Simulation summary

r2SCAN+rVV10 gives a neutral Te atom on Si's site in biaxially strained (−3.0%) clean Si(001)-(2×1) (2.22 nm² supercell) (remark: includes a rearrangement of the surface) a mean length of the Te atom's bonds to the host (in the top atomic layer) of 2.64 Å, a mean length of the Te atom's bonds to the host (in the third atomic layer (under a dimer row)) of 2.58 Å and a mean length of the Te atom's bonds to the host (in the fourth atomic layer (under a dimer row)) of 2.76 Å.